With B2GP-PLYP-D3(BJ)//ωB97X-D3(BJ), we obtain for dissociative ionization of gaseous AlH(OH2) by electron impact to give AlH + H2O⁺ + 2 e⁻ (remark: not checked against measurements; a structure keeps a stray imaginary mode) a 0 K thermochemical threshold energy of 12.83 eV.

Calculations on the gas-phase DI process e⁻ + Mo(CO)5(PH3) → 2e⁻ + Mo(CO)5⁺ + PH3 with ωB97M-V//ωB97X-D3(BJ) (remark: not checked against measurements; far from the other functionals) yield a 0 K thermochemical threshold energy of 9.22 eV.

With PBE0-D3(BJ)//ωB97X-D3(BJ), we obtain for the gas-phase dissociative electron attachment e⁻ + Ti(iPr)(OMe)3 → Ti(iPr)(OMe)2 + OCH3⁻ (remark: not checked against measurements) a 0 K thermochemical threshold energy of 2.90 eV.

With B2GP-PLYP-D3(BJ)//ωB97X-D3(BJ), we obtain for the gas-phase dissociative electron attachment e⁻ + SiMe3(NMe2) → SiMe2(NMe2)⁻ + CH3 (remark: not checked against measurements) a 0 K thermochemical threshold energy of 3.02 eV.

With PBE0-D3(BJ)//ωB97X-D3(BJ), we obtain for dissociative electron attachment to gas-phase IrH(PF3)4 yielding H⁻ and Ir(PF3)4 (remark: not checked against measurements) a 0 K thermochemical threshold energy of 2.89 eV.

With ωB97M-V//ωB97X-D3(BJ), we obtain for the gas-phase dissociative electron attachment e⁻ + ZrCl2(OEt) → ZrCl2⁻ + OEt (remark: not checked against measurements; a structure keeps a stray imaginary mode) a 0 K thermochemical threshold energy of 3.67 eV.

Calculations on the gas-phase dissociative electron attachment e⁻ + Ir(OMe)3 → Ir(OMe)2 + OCH3⁻ with PBE0-D3(BJ)//ωB97X-D3(BJ) (remark: not checked against measurements; a ground state's spin is unsure) yield a 0 K thermochemical threshold energy of 1.32 eV.

Calculations on the reaction SnH2F(g) + e⁻ → SnHF⁺(g) + H⁻(g) + e⁻ with PBE0-D3(BJ)//ωB97X-D3(BJ) (remark: not checked against measurements) yield a 0 K thermochemical threshold energy of 10.23 eV.